Calculated properties

r2SCAN+rVV10 gives a 4-atom Ta cluster on Al(111) (lowest form found, unreacted with the surface) (remark: this method missed its lab check; rests on an intact structure that is metastable against reacting with the surface) a cluster binding energy per atom vs. separated adatoms on the surface (positive = bound) of 1.88 eV, an energy required to detach a single atom from the cluster onto the bare surface as an isolated adatom of 2.07 eV, an energy per atom above the bulk-metal reference of 2.12 eV and a per-atom atomisation energy of the adsorbed cluster into gas-phase atoms, leaving the clean slab of 6.18 eV.
r2SCAN+rVV10 predicts that a 3-atom Cu cluster on monolayer WSe2 (lowest form found, unreacted with the surface) (remark: this method missed its lab check; the program warned about an electronic state) has a cluster binding energy per atom vs. separated adatoms on the surface (positive = bound) of 0.72 eV, an energy required to detach a single atom from the cluster onto the bare surface as an isolated adatom of 1.11 eV, an energy per atom above the bulk-metal reference of 2.09 eV and a per-atom atomisation energy of the adsorbed cluster into gas-phase atoms, leaving the clean slab of 2.04 eV.
DFT-PBEsol predicts that a cluster of 2 Ir atoms on the bare RuO₂(110) surface (lowest-energy geometry found, no chemical reaction with the support) (remark: the same calculation in r2SCAN+rVV10 missed its lab check; rests on an intact structure that is metastable against reacting with the surface; the slab's magnetism may be an artefact) has a cluster binding energy per atom vs. separated adatoms on the surface (positive = bound) of 0.82 eV, an energy required to detach a single atom from the cluster onto the bare surface as an isolated adatom of 1.63 eV, an energy per atom above the bulk-metal reference of 2.81 eV and a per-atom atomisation energy of the adsorbed cluster into gas-phase atoms, leaving the clean slab of 5.57 eV.
DFT-PBEsol gives the clean α-MoO₃(010) surface with an adsorbed Ir_5 cluster (lowest-energy geometry found, no chemical reaction with the support) (remark: the same calculation in r2SCAN+rVV10 missed its lab check) a cluster binding energy per atom vs. separated adatoms on the surface (positive = bound) of 0.79 eV, an energy per atom above the bulk-metal reference of 2.50 eV, a per-atom atomisation energy of the adsorbed cluster into gas-phase atoms, leaving the clean slab of 5.88 eV and an E_frag (3 + 2 atoms, fragments adsorbed) of 1.54 eV.
HSE06+D3(BJ)//r2SCAN+rVV10 predicts that a supported Cu2 cluster on SiO₂(101) in the α-cristobalite phase (NH₂ density 4.9 nm⁻²) (lowest-energy geometry found, no chemical reaction with the support) (remark: the same calculation in r2SCAN+rVV10 missed its lab check; may include a change of the surface itself; the surface is metastable, as it has a lower form) has a cluster binding energy per atom vs. separated adatoms on the surface (positive = bound) of 0.97 eV, an energy required to detach a single atom from the cluster onto the bare surface as an isolated adatom of 1.95 eV and a per-atom atomisation energy of the adsorbed cluster into gas-phase atoms, leaving the clean slab of 1.69 eV.
r2SCAN+rVV10 predicts that a cluster of 4 Rh atoms on the bare ZrN(100) surface (lowest-energy geometry found, no chemical reaction with the support) (remark: this method missed its lab check) has a cluster binding energy per atom vs. separated adatoms on the surface (positive = bound) of 0.39 eV, an energy per atom above the bulk-metal reference of 0.84 eV, a per-atom atomisation energy of the adsorbed cluster into gas-phase atoms, leaving the clean slab of 4.95 eV and an E_frag (2 + 2 atoms, fragments adsorbed) of 0.37 eV.
r2SCAN+rVV10 predicts that a 5-atom Co cluster on bare TiN(100) (lowest form found, unreacted with the surface) (remark: this method missed its lab check) has a cluster binding energy per atom vs. separated adatoms on the surface (positive = bound) of 1.18 eV, an energy required to detach a single atom from the cluster onto the bare surface as an isolated adatom of 2.04 eV, a per-atom atomisation energy of the adsorbed cluster into gas-phase atoms, leaving the clean slab of 3.50 eV and an E_frag (3 + 2 atoms, fragments adsorbed) of 2.45 eV.
DFT-PBEsol predicts that a cluster of 5 Pt atoms on the bare TaC(100) surface (lowest-energy geometry found, no chemical reaction with the support) (remark: the same calculation in r2SCAN+rVV10 missed its lab check; a larger cell may hold a lower, longer shape) has a cluster binding energy per atom vs. separated adatoms on the surface (positive = bound) of 0.61 eV, an energy required to detach a single atom from the cluster onto the bare surface as an isolated adatom of 0.87 eV, an energy per atom above the bulk-metal reference of 0.41 eV and an E_frag (3 + 2 atoms, fragments adsorbed) of 0.76 eV.